DFT results

Calculations on a neutral N vacancy (next to 5 Hf and 1 Ti) in Hf6TiN7 (R-3) (28-atom cell, from the pure elements) with PBEsol (remark: doubtful) yield an E_f of 3.30 eV.